Calculated properties

| formula | system | functional | remark | migration barrier of the pair of substitutional Ar and a vacancy on Rh sites (along [-101]) [eV] | migration barrier of the pair of substitutional Ar and a vacancy on Rh sites (along [1-21]) [eV] |
|---|---|---|---|---|---|
| Ar diffusion along the coincidence interface of Rh(111) with Ti-terminated TiN(111) | matched at 16:13 surface cells, rotated by 13.9°, TiN strained by -0.4% and -0.4% | GGA-PBEsol | the same calculation in r2SCAN missed its lab check; an idealized interface | 2.39 | 2.39 |